Simulation summary

1. Zn at the Σ5 (001) twist grain boundary in bcc Mo, substituting on the most compressed Mo site, one solute atom per 0.99 nm²: DFT-r2SCAN (remark: this method missed its lab check) impurity segregation energy with respect to the substitutional position in bulk Mo (negative = attractive) -0.39 eV